crystal & symmetry & theory & energy of formation [eV/atom] \\
\hline
VWC$_{2}$ & P$\bar{6}$m2 & DFT-r2SCAN & -0.4 \\
cobalt pyroborate (Co$_{2}$B$_{2}$O$_{5}$) & P$\bar{1}$ & r²SCAN+U+rVV10 & -2.0 \\